An O atom (bonded to 2 In and 1 Ga; 2.90 Å from the defect) at interstitial H (charge +1; as a hydroxyl; nearest metals Zn at 2.3 Å, In at 2.7 Å, In at 2.7 Å, In at 2.8 Å and Zn at 3.0 Å) in a-InGaZnO4 cooled at a rate of 3 × 10¹² K/s was studied in HSE06 on r²SCAN geometries (remark: such values missed their lab check; a learned potential made the glass), where its ¹⁷O NMR quadrupolar coupling parameter C_Q equals 4.94 MHz.